hcp Ir, (112̄0) face, 4.1 Å thick
functional: PBE
vacuum work function: 5.0 eV
experiment: Ir (fcc, Fm-3m): work function = 5.27 eV (298 K)

FeRu, (110) thin film, thickness ≈ 8 Å
functional: PBE
vacuum work function: 4.8 eV

Y4ClF3, sheet
functional: PBEsol
vacuum work function: 3.5 eV

ZrSe3, Cl substituting for Se (4-fold site) in a sheet, 1 in 24
functional: PBE
remark: doubtful
vacuum work function: 5.1 eV

CuO, (101) thin film, thickness ≈ 10 Å
functional: PBE
vacuum work function: 5.5 eV

2H-LaBr2 (P63/mmc), sheet, 1 layer
functional: LDA
vacuum work function: 4.6 eV

Sn₂AgLi₂ (I4₁/amd), (001) face, 9.9 Å thick
functional: WC
vacuum work function: 4.0 eV

ordered PtS₀.₅Te₀.₅ (R3m), two-dimensional (2D) nanosheet, 2L
functional: LDA
remark: doubtful
vacuum work function: 4.8 eV